1. aqueous-phase scission of the zirconium–oxygen bond in Zr(OH)3-OZr(OH)3 (a molecular model for ZrO2) by HF, 3 additional explicit water molecules, 1 M etchant, alternative to the lowest pathway found, incoming group binds to the metal first: r2SCAN-D4/SMD//B3LYP-D4 (remark: this method missed its lab check; the metal has fewer neighbors than in many solids, so may react far more easily than its film; the metal may hold too few waters; ωB97M-V's barriers on metals are below measured ones; forms with a further bridge, which can be much lower, were left out) Gibbs energy barrier at 25 °C (largest rise from the reactants or any minimum reached first) 47.5 kJ/mol
2. gas-phase reaction MoOF4 + Si(OH)(CH3)(OSiH3)2 → Mo(OSi(CH3)(OSiH3)2)(OH)F4, second reactant: a molecular model of a silanol beside a methyl; surface modeled: a low-k organosilicate: ωB97M-V//ωB97X-D3(BJ) Eckart tunneling factor at the highest transition state (100 °C) 4.1, Eckart tunneling factor at the highest transition state (200 °C) 2.3, Eckart tunneling factor at the highest transition state (300 °C) 1.7, Eckart tunneling factor at the highest transition state (400 °C) 1.5